DFT results

| compound | symmetry | case | functional | remark | result |
|---|---|---|---|---|---|
| TaPt5 | Cmmm | - | r²SCAN | - | lowest Γ-point phonon frequency excluding acoustic modes (imaginary reported as negative) 91.32 cm⁻¹ |
| FeCoB2 | Imm2 | - | GGA-PBEsol | - | enthalpy of formation -0.26 eV per atom |
| ZrNiAgAl | P-6m2 | - | BLYP | doubtful: it includes the strain energy of another functional's geometry | enthalpy of formation -0.32 eV per atom |
| AcCuSO6 | P312 | - | GGA-PBEsol | - | V/N 12.1 Å3/atom |
| In2Al4N3As3 | P3m1 | - | GGA-PBEsol | - | enthalpy of formation -0.28 eV per atom |
| InGaAl4P6 | P3m1 | -2% biaxial strain in the (0001) plane | GGA-PBEsol | - | E_strained − E_unstrained 9.703 meV per atom; average in-plane stress (tensile positive) -3.761 GPa |
| HfPt2Se6 | R-3 | with the lattice vectors of HfPt2S6 | HSE06+D3(BJ) | - | computed smallest direct gap 1.244 eV |
| CaMgPO4F | C2/c | +2.25% shear strain between [100] and [010] | r²SCAN | - | E_strained − E_unstrained 0.755 meV per atom; shear stress τ 1.013 GPa |
| Nb6NiPt | Pm-3 | - | PET-OMat-S (machine-learned potential) | - | bulk modulus B 185 GPa |
| CdZn5S4Te2 | P3m1 | - | PBEsol+SOC | doubtful: it includes the strain energy of another functional's geometry | enthalpy of formation -0.57 eV per atom |
| Ga4BSb5 | I-4m2 | - | GGA-PBEsol | - | bulk modulus B 58 GPa |
| BaSr2Mg | P4mm | - | PET-OMAD-S (machine-learned potential) | - | bulk modulus B 12 GPa |